dissociation of adsorbed BH2OC(CH3)(CHC(CH3)(O)) into acac* and BH2* on Mo(110), acac: acetylacetonate; harmonic transition-state theory on r²SCAN+rVV10//rev-vdW-DF2 (remark: the same calculation in rev-vdW-DF2 missed its lab check on barriers; a lower, chelated state may have been missed); log10 kf(200 °C) in s⁻¹: 8.8; log10 kf(300 °C) in s⁻¹: 9.7; log10 kf(400 °C) in s⁻¹: 10.3